Simulation summary

Compound; Case; Functional; Remark; Piezoelectric constant d33,f of a clamped film (along its normal) [pm/V]
wurtzite ZnO alloyed with Be at 25% of the cation sites; (0001)-oriented film at 0% biaxial strain, single Zn36Be12O48 special quasirandom structure, monodomain; DFT-PBEsol; the same calculation in r2SCAN+rVV10 missed its lab check; 4.33